DFT results

compound & symmetry & method & result \\
\hline
AgMn$_5$Br$_{12}$ (silver manganese bromide) & C2/m, #12 & r2SCAN+U+rVV10 & formation energy from the elements -1.09 eV/atom \\
Ta$_2$Ru$_5$Si (tantalum ruthenium silicide) & Pbam, #55 & r²SCAN & first-neighbor distance r(Ru–Si) 2.52 angstrom; first-neighbor distance r(Ta–Ru) 2.62 angstrom \\
CuHPO$_3$·2H$_2$O & P2$_1$/c, #14 & r2SCAN+rVV10 shifted to the HSE06 gap & direct absorption onset at α = 1 μm⁻¹ 4.41 eV; calculated onset energy in excess of the band gap E$_g$ 0.01 eV; direct absorption onset at α = 10 μm⁻¹ 4.94 eV; coefficient of direct absorption for 589 nm light 0.00 per μm; theoretical maximum power conversion efficiency of a 0.5 μm thick solar cell from direct absorption 0.0 % \\
FePt2Al4 & R-3m & r²SCAN & first-neighbor distance r(Pt–Al) 2.53 angstrom; first-neighbor distance r(Fe–Al) 2.61 angstrom \\